Task: estimate the DFT (r2SCAN) result for K3NaAu2As2 [Pm].
Answer: ΔHf -0.61 eV per atom

Q: What does HISS give for MnPt6Ni [P4/mmm, No. 123]?
A: The net spin moment is 0.84 μ_B/atom.

Q: What does hybrid DFT (HSE06) give for Cs2Na2HfS4 [C222, No. 21]?
A: The volume per atom is 35.0 Å³ per atom.

Task: estimate the Stillinger-Weber (force field) result for ZnCd4Se2Te3 [Cm, No. 8].
Answer: Hill-averaged shear modulus GH 23.97 GPa, Young's modulus E in the Hill approximation 61.96 GPa, Hill-averaged Poisson ratio 0.292, vL (polycrystal) 3.751 km/s, speed of sound (shear waves, polycrystal) 2.031 km/s and elastic-constant Debye temperature TD 216.8 K

Task: estimate the hybrid DFT (HSE06) result for La4GePTe2 [Imma, No. 74] (ordered Imma structure with 46% unlike-atom pairs) (remark: doubtful: it includes the strain energy of another functional's geometry).
Answer: energy relative to the P2/m ordering 2.246 meV atom⁻¹

Task: estimate the G0W0+BSE result for Sc2Si4O11 [P-1] (+0.8% uniaxial strain along [100]).
Answer: binding energy of the lowest zero-momentum exciton 1.738 eV, lowest optically allowed excitonic transition energy 6.346 eV and 589 nm refractive index with excitonic contributions included 1.619

Task: estimate the HSE06+D3(BJ) result for HfMo2Se8 [P-3m1, No. 164].
Answer: computed minimum direct band gap 0.804 eV and hole conductivity effective mass (directional harmonic mean) 0.459 m_e

Task: estimate the r2SCAN+rVV10 result for TaCoS5 [Cmcm, No. 63].
Answer: D_calc 5.278 g/cc, avg. NN distance rNN 2.296 Å, length of lattice vector a 3.249 Å, unit-cell edge length b 11.72 Å, c lattice constant 13.22 Å and average S-site bond length (first coordination sphere) 2.292 Å

Q: What does DFT-PBEsol give for Y3Cr5O12 [Ia-3d, No. 230]?
A: The electronic DOS in a window of about ±0.4 eV centered on the Fermi energy is 0.390 states/eV per atom, the spin polarization near the Fermi level is 93.97 %, the Hill-averaged shear modulus GH is 25.02 GPa, the Young's modulus E in the Hill approximation is 71.35 GPa, the C11 is 178.3 GPa and the C12 is 152.1 GPa.

Task: estimate the revTPSS result for hexagonal ZnTiO3 (+1% strain along [0001], no Poisson relaxation).
Answer: hole conductivity effective mass (directional harmonic mean) 1.407 m_e

Task: estimate the DFT-PBEsol result for Na3Sr3Sb2Bi [P-62m, No. 189].
Answer: hole conductivity effective mass (directional harmonic mean) 0.219 m_e

Task: estimate the hybrid DFT (HSE06) result for Al3BP4 [Amm2].
Answer: computed minimum direct band gap 1.783 eV

Q: What does DFT (LDA) give for CdCoC4N4Se4 [I-4, No. 82]?
A: The largest local magnetic moment (spin contribution) is 2.417 μB.

Task: estimate the r2SCAN+D3(BJ) result for ordered In0.625Ga0.375Se [P3m1, No. 156].
Answer: hole conductivity effective mass (directional harmonic mean) 0.330 m_e

Q: What does DFT-PBEsol give for ScPt2Ni [I4/mmm, No. 139]?
A: The net spin moment is 0.13 μ_B/atom.

Task: estimate the hybrid DFT (HSE06) result for La2YScO6 [P-6m2] (-3% uniaxial strain along [0001]).
Answer: computed minimum direct band gap 3.032 eV, energy difference ΔE with respect to the unstrained lattice 18.97 meV atom⁻¹ and σ_uniaxial (tensile > 0) -10.29 GPa

Task: estimate the MACE-MPA-0 (machine-learned potential) result for InZrSc5Sn [Amm2].
Answer: Hill-averaged shear modulus GH 41.77 GPa, Young's modulus E in the Hill approximation 103.3 GPa, Hill-averaged Poisson ratio 0.237, vL (polycrystal) 4.922 km/s, speed of sound (shear waves, polycrystal) 2.891 km/s and elastic-constant Debye temperature TD 336.4 K

Task: estimate the DFT (r2SCAN) result for Ru3Ni2Si5 [R-3m, No. 166].
Answer: ΔHf -0.35 eV per atom

Q: What does r2SCAN+rVV10 give for C16Co2F24Se8 [P-1] (on the lattice of C16Co2F24S8)?
A: The net spin moment is 0.04 μ_B/atom.

Q: What does r2SCAN+rVV10 give for PbHg4S3Se2 [Imm2, No. 44]?
A: The hole conductivity effective mass (directional harmonic mean) is 0.158 m_e.

Q: What does DFT (LDA) give for CaBi2SnO6 [R3, No. 146]?
A: The ΔHf is -2.02 eV per atom.

Task: estimate the rev-vdW-DF2 result for ZrTaS2Te2 [P3m1].
Answer: electronic DOS in a window of about ±0.2 eV centered on the Fermi energy 0.592 states/eV per atom

Task: estimate the r2SCAN+rVV10 result for SnTe [Pnma].
Answer: longest center-to-vertex distance in the Sn coordination polyhedron 2.988 Å

Task: estimate the DFT (LDA) result for GaBiS2 [R-3m, No. 166].
Answer: compression modulus 48 GPa